| Formula | Space group | Theory | Lowest ω_opt(Γ) (< 0 if imaginary) [cm^-1] |
|---|---|---|---|
| Co3NiFe4 | Im-3m | DFT-HSE06 | 171.6 |